First-principles data

* Ag3SeF2 (space group Immm): LDA D(E) averaged from about 0.2 eV below to about 0.2 eV above E$_F$ 0.287 states/eV per atom
* MgCd$_2$S$_3$ (space group Immm, orthorhombic), applied [010]–[001] shear of +4.5%: TASK calculated energy gap 1.8 eV
* NbVF$_6$ (space group I4/mmm, tetragonal), -0.5% [110] uniaxial strain: PBEsol calculated energy gap 0.0 eV
* RbKF$_2$ (space group Fm$\bar{3}$m, cubic): LDA enthalpy of formation -2.8 eV atom⁻¹
* Ba3Mg3AsP2H3 (space group R3): SG4 average electron effective mass 0.36 m₀
* LaRu$_2$Zn$_2$C (space group P4/mmm, tetragonal): r2SCAN+SOC D(E) averaged from about 0.2 eV below to about 0.2 eV above E$_F$ 0.480 states/eV per atom
* MoW$_3$ (space group Immm, orthorhombic), +2% (010) biaxial strain: HSE06 D(E) averaged from about 0.2 eV below to about 0.2 eV above E$_F$ 0.344 states/eV per atom, average v$_F$ 8.407 10⁵ m/s, strain energy E$_s$ 21.62 meV/atom, average in-plane stress (σ$_{xx}$ + σ$_{yy}$)/2 (tensile > 0) 10.59 GPa
* Ta$_2$GaC (space group R3m, rhombohedral): r2SCAN+rVV10 (remark: doubtful: it includes the strain energy of another functional's geometry) enthalpy of formation -0.6 eV atom⁻¹